Simulation summary

Q: What does r²SCAN give for a Fe dopant on a Mn site in MnAlF5 in Cmcm (substituted fraction x = 1/6)?
A: The energy of substitution is 1.65 eV.

Q: What does GGA-PBEsol give for Mg substituting for In in Pd3In in Pmmn (1 in 8)?
A: The energy of substitution is 0.03 eV.

Q: What does MACE-MPA-0 (machine-learned potential) give for a Na dopant on a Nb site in Heusler NbCo2Al (substituted fraction x = 1/8)?
A: The energy of substitution is 1.81 eV.

Q: What does HSE06 give for W substituting for Cr in CrN2 in P63/mmc (1 in 18)?
A: The energy of substitution is -0.38 eV.

Q: What does PET-OMat-S (machine-learned potential) give for a Pt dopant on a Rh site in BaRhSbO6 in P312 (substituted fraction x = 1/6)?
A: The energy of substitution is 0.49 eV.

Q: What does LDA give for a Se dopant on an As site in Rb5AgAs2 in R-3m (substituted fraction x = 1/8) (remark: doubtful: it includes the strain energy of another functional's geometry)?
A: The energy of substitution is -0.65 eV.

Q: What does MACE-MPA-0 (machine-learned potential) give for an As dopant on a Sn site (next to 1 Ge, 1 Si and 2 Sn) in SnGe2Si4 in P1 (substituted fraction x = 1/4)?
A: The energy of substitution is -0.51 eV.

Q: What does r²SCAN give for Pb substituting for Ga in GaSn2Sb in I-42d (1 in 8)?
A: The energy of substitution is 0.78 eV.

Q: What does SevenNet-0 (machine-learned potential) give for a P dopant on a Te site (3-fold site) in Chevrel-phase Mo3Te4 (substituted fraction x = 1/16)?
A: The energy of substitution is 0.24 eV.

Q: What does HSE06 give for a Sn dopant on an Al site (site 1 of 2) in GaAl4As3Sb2 in I-4m2 (substituted fraction x = 1/20) (remark: doubtful: it includes the strain energy of another functional's geometry)?
A: The energy of substitution is 1.77 eV.

Q: What does HSE06 give for a Sr dopant on a Ba site (site 2 of 2) in Ba3Cu4P4 in P-3m1 (substituted fraction x = 1/9)?
A: The energy of substitution is -0.14 eV.

Task: estimate the HSE06 result for a W dopant on a Zn site (site 2 of 2) in alpha-zinc orthovanadate (substituted fraction x = 1/6) (remark: doubtful: it includes the strain energy of another functional's geometry).
Answer: energy of substitution 1.09 eV